SiCl$_{2}$OC(CH$_{3}$)(CHC(CH$_{3}$)(O)) adsorbed on the Si termination of PtSi(011) (unit cell with b < a < c) by rev-vdW-DF2 (remark: some starts fell apart, so it may be short-lived) → max. Si-Cl bond length (adsorbate) 2.08 angstrom